{"formula": "rhombohedral GaInO4Zn", "sg": "R3m", "case": "platinum atom occupying a zinc lattice site, ordered model, charge +2, 2 unpaired electrons, no free-carrier scattering, averaged over directions", "xc": "PBEsol (partly with r2SCAN force constants) + T-matrix and Boltzmann transport", "remark": "the same calculation in r2SCAN missed its lab check on dopants that give free carriers; the defect's scattering is probably a little low; leaves out scattering by the defect's spin or reorientation; the real, disordered material conducts heat much less well", "defect concentration for a 10% reduction in lattice thermal conductivity at 300 K [cm^-3]": 8.8e+18, "defect concentration for a 50% reduction in lattice thermal conductivity at 300 K [cm^-3]": 2e+20}
{"formula": "4H-CSi", "sg": "P63mc", "case": "phosphorus atom occupying a silicon lattice site, 4H polytype, quasi-cubic (k) Si site, charge +1, no free-carrier scattering, averaged over directions", "xc": "HSE06 (partly with r2SCAN force constants) + T-matrix and Boltzmann transport", "remark": "the same calculation in r2SCAN missed its lab check on dopants that give free carriers; the defect's scattering is probably a little low", "defect concentration for a 10% reduction in lattice thermal conductivity at 300 K [cm^-3]": 2.8e+20}
{"formula": "zincblende GaP", "sg": "F-43m", "case": "antimony atom occupying a phosphorus lattice site, neutral", "xc": "PBEsol (partly with r2SCAN force constants) + T-matrix and Boltzmann transport", "remark": "the same calculation in r2SCAN missed its lab check", "defect concentration for a 10% reduction in lattice thermal conductivity at 300 K [cm^-3]": 1.7e+18, "defect concentration for a 50% reduction in lattice thermal conductivity at 300 K [cm^-3]": 4.7e+19}
{"formula": "wurtzite AlN", "sg": "P63mc", "case": "chlorine atom occupying a nitrogen lattice site, neutral, Cl relaxed off the site, averaged over directions", "xc": "HSE06 (partly with r2SCAN force constants) + T-matrix and Boltzmann transport", "remark": "the same calculation in r2SCAN missed its lab check; the change in the bonds probably reaches beyond the atoms calculated", "defect concentration for a 10% reduction in lattice thermal conductivity at 300 K [cm^-3]": 1.5e+18, "defect concentration for a 50% reduction in lattice thermal conductivity at 300 K [cm^-3]": 2.6e+19}